Simulation summary

PBEsol run on CaY3Ga8 (R3m, No. 160) finished: calculated energy gap = 0.0 eV
rSCAN run on Ge4SiC (P3m1, No. 156) finished: calculated energy gap = 0.0 eV